A neutral missing Cs atom (v_Cs) in Cs2Mn3Te4 (Ibam, orthorhombic) (36-atom simulation cell, with respect to the elemental phases) was studied in PET-OMat-S (machine-learned potential) (remark: not the ground state), where its defect formation energy equals 1.95 eV.

A neutral missing Se atom (v_Se) (site 2 of 2) in NbSe2ICl (P-1, triclinic) (30-atom simulation cell, with respect to the elemental phases) was studied in vdW-DF3-opt2 (remark: doubtful: it includes the strain energy of another functional's geometry), where its defect formation energy equals 0.58 eV.

Within hybrid DFT (HSE06), a neutral missing Ir atom (v_Ir) in IrPtCuAl (F-43m, cubic) (32-atom simulation cell, with respect to the elemental phases) (remark: doubtful: it includes the strain energy of another functional's geometry) is found to have a defect formation energy of 0.69 eV.

A neutral missing Sn atom (v_Sn) (site 2 of 3) in ordered Sn0.3125Ge0.6875 (P-4m2, tetragonal) (Sn-rich limit, 32-atom supercell) was studied in r2SCAN+D3(BJ)-ATM, where its defect formation energy equals 2.68 eV.

Within hybrid DFT (HSE06), a neutral missing Mg atom (v_Mg) in Ca4Mg (I4/m, tetragonal) (Ca-rich limit, 25-atom supercell) (remark: doubtful: it includes the strain energy of another functional's geometry) is found to have a defect formation energy of 0.59 eV.

A neutral missing Cu atom (v_Cu) (10-fold site) in Co3Cu3Al8 (P-1, triclinic) (28-atom simulation cell, with respect to the elemental phases) was studied in MACE-MPA-0 (machine-learned potential), where its defect formation energy equals 0.84 eV.

Within r2SCAN+D3(BJ)+SOC, a neutral missing Au atom (v_Au) (site 2 of 5) in ordered Ba0.5Ca0.5Au5 (Pmmm, orthorhombic) (24-atom simulation cell, with respect to the elemental phases) (remark: doubtful: it includes the strain energy of another functional's geometry) is found to have a defect formation energy of 1.05 eV.

A neutral missing Rh atom (v_Rh) in Hf2TiRh2NiAl3 (Amm2, orthorhombic) (27-atom simulation cell, with respect to the elemental phases) was studied in hybrid DFT (HSE06) (remark: doubtful: it includes the strain energy of another functional's geometry), where its defect formation energy equals 3.62 eV.

A neutral missing Fe atom (v_Fe) in Ba3SrFe2O9 (P-3m1, trigonal) (45-atom simulation cell, with respect to the elemental phases) was studied in DFT (r2SCAN) (remark: not the ground state; doubtful), where its defect formation energy equals 9.23 eV.

Within PET-OMat-S (machine-learned potential), a neutral missing Ni atom (v_Ni) (site 2 of 5) in MoNi14Ge (P4/mmm, tetragonal) (32-atom simulation cell, with respect to the elemental phases) is found to have a defect formation energy of 1.25 eV.

A neutral missing Cu atom (v_Cu) in Ti2Pt2Cu2InAl (P-4m2, tetragonal) (32-atom simulation cell, with respect to the elemental phases) was studied in r2SCAN+SOC (remark: doubtful: it includes the strain energy of another functional's geometry), where its defect formation energy equals 0.00 eV.

Within AM05, a neutral missing O atom (v_O) (4-fold site) in SrLaTi2O6 (I-42m, tetragonal) (40-atom simulation cell, with respect to the elemental phases) (remark: doubtful: it includes the strain energy of another functional's geometry) is found to have a defect formation energy of 6.12 eV.

A neutral missing Y atom (v_Y) (next to 2 Al and 2 Se) in Y4AlSe2 (P21/m, monoclinic) (28-atom simulation cell, with respect to the elemental phases) was studied in hybrid DFT (HSE06) (remark: doubtful: it includes the strain energy of another functional's geometry), where its defect formation energy equals 2.55 eV.

A neutral missing In atom (v_In) (5-fold site) in RbIn4 (I4/mmm, tetragonal) (In-rich limit, 25-atom supercell) was studied in GAM (remark: doubtful: it includes the strain energy of another functional's geometry), where its defect formation energy equals 0.46 eV.

Within hybrid DFT (HSE06), a neutral missing C atom (v_C) in Ti5Al2CN2 (R-3m, rhombohedral) (40-atom simulation cell, with respect to the elemental phases) (remark: doubtful: it includes the strain energy of another functional's geometry) is found to have a defect formation energy of 3.29 eV.

Within DFT-PBEsol, a neutral missing Sc atom (v_Sc) (site 1 of 2) in La3ScO6 (R-3, rhombohedral) (40-atom simulation cell, with respect to the elemental phases) is found to have a defect formation energy of 13.36 eV.